Simulation summary

Within B3LYP-D4/C-PCM, the intermediate species in In–P bond rupture through attack of OH⁻ on In(OH)₂(H₂O)-PH₂ (a molecular model of InP) in aqueous medium (1 further explicit water, etchant at 1 mol/L, hydrolysis; at this point: with the bond broken and no new group other than water on the metal) is found to have an In-P bond distance (bond to the leaving group) of 4.447 Å.

Within B3LYP-D4/C-PCM, the TS1 structure on the aqueous-phase pathway for In–P scission of In(OH)₂(H₂O)-PH₂ (a molecular model of InP) by the OH⁻ anion (3 further explicit waters, etchant at 1 mol/L, hydrolysis; at this point: In-P breaks) is found to have an In-P bond distance (bond to the leaving group) of 3.533 Å and a magnitude of the unstable-mode frequency of 78 cm^-1.